Computed values

Compound  Space group  Functional  Remark  Result
tetragonal ordered AlP0.25As0.75  #121  LDA  -  bulk modulus 79 GPa
tetragonal Co1 Mn1 Se2  #115  r²SCAN+rVV10  doubtful: it relaxed to a cell whose proportions differ from the given one's by over 8%  lowest optical phonon at the zone centre (negative if imaginary) -591.1 cm⁻¹